{"compound": "K2IrSe6", "space_group": "R-3", "method": "r2SCAN+rVV10", "bandwidth of hyperbolic dispersion [eV]": 0.00, "C* value in CIELAB colour space": 2, "lightness L*": 60, "red–green coordinate a*": -1, "colour coordinate b*": 1, "smallest eigenvalue of the plasma frequency tensor [eV]": 1.42}
{"compound": "NaRh2P2", "space_group": "I4/mmm", "method": "r2SCAN", "bandwidth of hyperbolic dispersion [eV]": 0.00, "C* value in CIELAB colour space": 7, "lightness L*": 70, "red–green coordinate a*": -2, "colour coordinate b*": -7, "smallest eigenvalue of the plasma frequency tensor [eV]": 2.13}
{"compound": "SnSbTe", "space_group": "P-3m1", "method": "r2SCAN", "bandwidth of hyperbolic dispersion [eV]": 0.00, "C* value in CIELAB colour space": 3, "lightness L*": 80, "red–green coordinate a*": 2, "colour coordinate b*": -2, "solar absorptance of a flat surface [%]": 42}
{"compound": "PdGe2", "space_group": "Pa-3", "method": "r2SCAN", "bandwidth of hyperbolic dispersion [eV]": 0.00, "smallest eigenvalue of the plasma frequency tensor [eV]": 5.20, "variation of reflectance R with polarisation at 633 nm [points]": 0, "average interband ε2 from 800 to 2500 nm": 57.2}
{"compound": "ZrVSb", "space_group": "I4/mmm", "method": "r2SCAN", "bandwidth of hyperbolic dispersion [eV]": 0.00, "smallest eigenvalue of the plasma frequency tensor [eV]": 2.44}
{"compound": "Ca2ThS3", "space_group": "C2/m", "method": "r2SCAN", "bandwidth of hyperbolic dispersion [eV]": 0.00, "C* value in CIELAB colour space": 25, "lightness L*": 41, "red–green coordinate a*": 20, "colour coordinate b*": -15, "smallest eigenvalue of the plasma frequency tensor [eV]": 3.13}
{"compound": "MgIn2", "space_group": "P4/mmm", "method": "r2SCAN", "bandwidth of hyperbolic dispersion [eV]": 0.00, "C* value in CIELAB colour space": 0.00, "lightness L*": 95, "red–green coordinate a*": 0.00, "colour coordinate b*": 0.00, "smallest eigenvalue of the plasma frequency tensor [eV]": 7.07}
{"compound": "BaCaCuGa", "space_group": "Amm2", "method": "r2SCAN", "bandwidth of hyperbolic dispersion [eV]": 0.00, "C* value in CIELAB colour space": 5, "lightness L*": 77, "red–green coordinate a*": 0.00, "colour coordinate b*": 5, "smallest eigenvalue of the plasma frequency tensor [eV]": 2.31}
{"compound": "PdAl", "space_group": "P213", "method": "r2SCAN", "bandwidth of hyperbolic dispersion [eV]": 0.00, "C* value in CIELAB colour space": 12, "lightness L*": 75, "red–green coordinate a*": 11, "colour coordinate b*": 4, "smallest eigenvalue of the plasma frequency tensor [eV]": 4.24}
{"compound": "Chevrel phase InMo6S8", "method": "r2SCAN", "bandwidth of hyperbolic dispersion [eV]": 0.00, "C* value in CIELAB colour space": 1, "lightness L*": 70, "red–green coordinate a*": 1, "colour coordinate b*": 0.00, "smallest eigenvalue of the plasma frequency tensor [eV]": 1.46}
{"compound": "ScNb2AlC2", "space_group": "P63/mmc", "method": "r2SCAN", "bandwidth of hyperbolic dispersion [eV]": 0.00, "C* value in CIELAB colour space": 10, "lightness L*": 75, "red–green coordinate a*": 0.00, "colour coordinate b*": 10, "smallest eigenvalue of the plasma frequency tensor [eV]": 2.28}
{"compound": "HfBi", "space_group": "Cmcm", "method": "r2SCAN", "bandwidth of hyperbolic dispersion [eV]": 0.00, "C* value in CIELAB colour space": 3, "lightness L*": 76, "red–green coordinate a*": 0.00, "colour coordinate b*": 3, "smallest eigenvalue of the plasma frequency tensor [eV]": 1.96}
{"compound": "Nb2GaC MAX phase", "space_group": "P63/mmc", "method": "r2SCAN", "bandwidth of hyperbolic dispersion [eV]": 0.00, "C* value in CIELAB colour space": 1, "lightness L*": 75, "red–green coordinate a*": -1, "colour coordinate b*": -1, "smallest eigenvalue of the plasma frequency tensor [eV]": 2.99}
{"compound": "LuSiI", "space_group": "P-3m1", "method": "r2SCAN+rVV10", "bandwidth of hyperbolic dispersion [eV]": 1.54, "C* value in CIELAB colour space": 19, "lightness L*": 68, "red–green coordinate a*": 7, "colour coordinate b*": 17, "smallest eigenvalue of the plasma frequency tensor [eV]": 0.60}
{"compound": "LuZr2Be3B3", "space_group": "P-6m2", "method": "r2SCAN", "bandwidth of hyperbolic dispersion [eV]": 0.00, "C* value in CIELAB colour space": 30, "lightness L*": 79, "red–green coordinate a*": -3, "colour coordinate b*": 30, "smallest eigenvalue of the plasma frequency tensor [eV]": 3.72}
{"compound": "Y3Pd", "space_group": "Pnma", "method": "r2SCAN", "bandwidth of hyperbolic dispersion [eV]": 0.00, "C* value in CIELAB colour space": 3, "lightness L*": 79, "red–green coordinate a*": 0.00, "colour coordinate b*": 3, "smallest eigenvalue of the plasma frequency tensor [eV]": 1.49}
{"compound": "PbPd4Te3", "space_group": "Imm2", "method": "r2SCAN", "bandwidth of hyperbolic dispersion [eV]": 0.00, "C* value in CIELAB colour space": 7, "lightness L*": 82, "red–green coordinate a*": 0.00, "colour coordinate b*": 7, "smallest eigenvalue of the plasma frequency tensor [eV]": 3.93}
{"compound": "Cu3Au-type ScIr3", "method": "r2SCAN", "bandwidth of hyperbolic dispersion [eV]": 0.00, "C* value in CIELAB colour space": 14, "lightness L*": 86, "red–green coordinate a*": -7, "colour coordinate b*": 12, "smallest eigenvalue of the plasma frequency tensor [eV]": 6.47}
{"compound": "BaZnH", "space_group": "P4/nmm", "method": "r2SCAN+rVV10", "bandwidth of hyperbolic dispersion [eV]": 0.00, "C* value in CIELAB colour space": 2, "lightness L*": 78, "red–green coordinate a*": -2, "colour coordinate b*": 1, "smallest eigenvalue of the plasma frequency tensor [eV]": 1.69}
{"compound": "NiAsS", "space_group": "P213", "method": "r2SCAN", "bandwidth of hyperbolic dispersion [eV]": 0.00, "C* value in CIELAB colour space": 6, "lightness L*": 71, "red–green coordinate a*": 3, "colour coordinate b*": -5, "smallest eigenvalue of the plasma frequency tensor [eV]": 2.98}
{"compound": "ScCuSi", "space_group": "P-62m", "method": "r2SCAN", "bandwidth of hyperbolic dispersion [eV]": 0.00, "C* value in CIELAB colour space": 2, "lightness L*": 75, "red–green coordinate a*": 0.00, "colour coordinate b*": 2, "smallest eigenvalue of the plasma frequency tensor [eV]": 1.79}
{"compound": "LiBaIn3", "space_group": "I-4m2", "method": "r2SCAN", "bandwidth of hyperbolic dispersion [eV]": 0.00, "C* value in CIELAB colour space": 2, "lightness L*": 78, "red–green coordinate a*": -1, "colour coordinate b*": 1, "smallest eigenvalue of the plasma frequency tensor [eV]": 3.95}
{"compound": "Na5Sb4", "space_group": "I4/mmm", "method": "r2SCAN+rVV10", "bandwidth of hyperbolic dispersion [eV]": 0.73, "C* value in CIELAB colour space": 3, "lightness L*": 88, "red–green coordinate a*": 1, "colour coordinate b*": -3, "smallest eigenvalue of the plasma frequency tensor [eV]": 0.42}
{"compound": "Ti2Pd3", "space_group": "Cmcm", "method": "r2SCAN", "bandwidth of hyperbolic dispersion [eV]": 0.00, "C* value in CIELAB colour space": 3, "lightness L*": 75, "red–green coordinate a*": -3, "colour coordinate b*": 1, "smallest eigenvalue of the plasma frequency tensor [eV]": 2.70}